{"compound": "SnGe4S4Te", "space_group": "R3m, No. 160", "method": "TM", "remark": "doubtful: it includes the strain energy of another functional's geometry", "formation energy from the elements [eV per atom]": -0.24}
{"compound": "WVO4", "space_group": "P-42_1m, No. 113", "method": "PBEsol+U", "electronic DOS in a window of about ±0.4 eV centered on the Fermi energy [states/eV per atom]": 0.378}